First-principles data

Within DFT-PBE, tetragonal tungsten trisulphide (P4/ncc) (remark: doubtful) is found to have a lattice constant c of 13.00 Å.